formula, symmetry, case, method, result
AsCa2PS6, No. 146, -0.5% biaxial strain in the (0001) plane, MACE-MPA-0+D3(BJ) (machine-learned potential), lowest optical phonon at the zone centre (negative if imaginary) 58.09 cm⁻¹
CoRuTaZn, No. 216, -, r²SCAN, formation energy -0.29 eV per atom